Calculations on the (001) surface of Ga2Al2GeO8 (C2/m) (7.6 Å film) with PBEsol yield a surface energy σ of 1.4 J/m2. With SevenNet-0 (machine-learned potential), we obtain for the (0001) surface of Co3Ru (P63/mmc) (8.0 Å film) a surface energy σ of 1.9 J/m2. Calculations on a (100) slab of lithium iron arsenide (LiFeAs) (P4/nmm) (7.5 Å film) with PBE (remark: doubtful) yield a surface energy σ of 1.4 J/m2. Calculations on the (001) surface of B19 MoIr (Pmma) (19.2 Å film) with r2SCAN yield a surface energy σ of 2.6 J/m2.